## clean Ge(001)-(2×1), reaction H2S(g) → SH* + H* (dissociative adsorption) at the two atoms of one dimer (bare Ge and bare Ge), 2.56 nm² cell
r2SCAN+rVV10 results
remark: this method missed its lab check on barriers
activation barrier (from the adsorbed state): 0.32 eV
transition-state energy (relative to the separated reactants): -0.47 eV
reverse barrier: 1.26 eV

## otherwise clean Si0.5Ge0.5(001)-2×1, reaction Cl* + H* → HCl(g) (recombinative desorption) at the two atoms of one dimer (Si-Cl and Si-H), 2.46 nm² cell
HSE06-D3(BJ)//r2SCAN+rVV10 results
remark: r2SCAN+rVV10 missed its lab check on barriers; a lower path may exist; one random arrangement of the alloy; the saddle may be that of another motion
activation barrier: 2.76 eV
reverse barrier (from the adsorbed products): 0.06 eV
overall barrier (largest rise from any state to a later one, desorption included): 2.77 eV

## LiF(100) slab, ligand transfer F* + SiHCl(CH3)2 → Cl* + SiHF(CH3)2, which hands Cl to a top Li atom (originally bonded to 5 F), 1.18 nm² cell
r2SCAN+rVV10 results
remark: this method missed its lab check on barriers; the saddle covers only part of the step
activation barrier (from the adsorbed state): 0.94 eV
transition-state energy (relative to the separated reactants): 0.57 eV
reverse barrier (from the adsorbed products): 0.09 eV

## a-SiO$_{2}$ at a surface coverage of 4.1 OH/nm², reaction (O)2SiHCl* + H2O → (O)2SiH(OH)* + HCl (co-reactant's ligand exchange; following O-H* + SiHCl3 → O-SiHCl2* + HCl and then O-H* + O-SiHCl2* → (O)2SiHCl* + HCl; the grafted Si is bonded to two O of the surface), 1.45 nm² cell
HSE06-D3(BJ)//r2SCAN+rVV10 results
remark: r2SCAN+rVV10 missed its lab check on barriers; one patch of a glass that a learned potential made; the saddle may be that of another motion
activation barrier (from the adsorbed state): 0.84 eV
transition-state energy (relative to the separated reactants): 0.29 eV
reverse barrier (from the adsorbed products): 0.73 eV

## Si(110):H (1 H per top Si), etch step H2O2(g) → H2O (near the surface, with no covalent bond to it) + O (on the site's own Si and its neighbour Si), with the surface's Si-Si (the named bond) parted (the first reaction of H2O2 near the Si-Si chain bond of (*Si)(*SiH)2Si(OH)), 1.25 nm² cell
rev-vdW-DF2//r2SCAN+rVV10 results
remark: r2SCAN+rVV10 missed its lab check on barriers; a structure isn't fully relaxed; another bond may react more easily
activation barrier (from the adsorbed state): 0.62 eV
transition-state energy (relative to the separated reactants): 0.25 eV
reverse barrier: 5.02 eV

## otherwise H-covered 3C-SiC(001)-2×1, reaction H(g) + SiH2Cl* → SiH2* + HCl(g) (abstraction by a radical) at a surface Si atom, a neighbouring Si bears H, 1.52 nm² cell
RPBE//r2SCAN+rVV10 results
remark: r2SCAN+rVV10 missed its lab check on barriers
activation barrier (from the adsorbed state): 0.32 eV
transition-state energy (relative to the separated reactants): 0.42 eV
reverse barrier (from the adsorbed products): 0.55 eV
overall barrier (largest rise from any state to a later one, desorption included): 0.42 eV

## H-terminated Ge(111) except at the reaction site, reaction F* + H* → HF(g) (recombinative desorption) at two neighbouring top atoms (Ge-F and Sn-H), 1.25 nm² cell
RPBE//r2SCAN+rVV10 results
remark: r2SCAN+rVV10 missed its lab check on barriers
activation barrier: 1.36 eV
reverse barrier (from the adsorbed products): 0.46 eV
overall barrier (largest rise from any state to a later one, desorption included): 1.36 eV

## fluorinated α-Al$_{2}$O$_{3}$ (0001) surface with an F coverage of 10.2 nm⁻², ligand transfer F* + SiHCl(CH3)2 → H* + SiFCl(CH3)2, which hands H to a top Al atom (originally bonded to 2 O and 2 F), 1.37 nm² cell
RPBE//r2SCAN+rVV10 results
remark: r2SCAN+rVV10 missed its lab check on barriers; the starting site has a lower form
activation barrier (from the adsorbed state): 0.79 eV
transition-state energy (relative to the separated reactants): 1.01 eV
reverse barrier (from the adsorbed products): 0.47 eV